DFT results

At the WC level, AlIn3P3As in P3m1, trigonal (-2.25% (0001) biaxial strain) shows a calculated VBM–CBM gap of 0.45 eV. At the r2SCAN+rVV10 level, Si2Te in Cmcm, orthorhombic shows a calculated VBM–CBM gap of 0.00 eV.